Simulation summary

compound & case & functional & remark & result \\
\hline
an Al vacancy near the interface of pseudomorphic Al0.25Ga0.75N on GaN(0001) & 3.5 Å into the Al0.25Ga0.75N from interface 2, the N face, (000-1), of GaN against Al0.25Ga0.75N, at a site bonded to 4 N & HSE06 & one site in one model; the defect moves or rebonds away from this site; this method missed its lab check & A_iso(14N) of the atom with the highest spin population, q = +2 66.5 MHz \\
interstitial O near the Al2SiO5/GaN(0001) interface & 1.3 Å into the GaN from interface 2, the N face, (000-1), of GaN against Al2SiO5, bonded to 4 Ga at charge +2, bonded to 3 Ga at charge -2 & HSE06 & one site in one model; this method missed its lab check & A_iso(14N) of the atom with the highest spin population, q = -1 24.9 MHz \\
C on Ga's site with added H near the interface of Al2O3 on GaN(0001) & 3.3 Å from the Al2O3/Ga-face GaN(0001) interface (interface 1), on the GaN side & HSE06 & one site in one model; the passivant doesn't stay bonded at the defect; this method missed its lab check & A_iso(14N) of the atom with the highest spin population, q = +5 36.0 MHz \\
O vacancy with added N near the amorphous HfO2/amorphous In2O3 interface & a-HfO2 side of interface 1, d = 2.0 Å & HSE06 & one site in one model; the defect moves or rebonds away from this site; this method missed its lab check & A_iso(14N) of the atom with the highest spin population, q = +4 44.7 MHz \\